Simulation summary

Calculations on a Hg3In2Se6(10-10) slab (space group R3) with r²SCAN+rVV10 yield a γ_surf of 0.39 J/m2.
With r²SCAN, we obtain for an A15 Nb3Te(221) slab a γ_surf of 1.81 J/m2.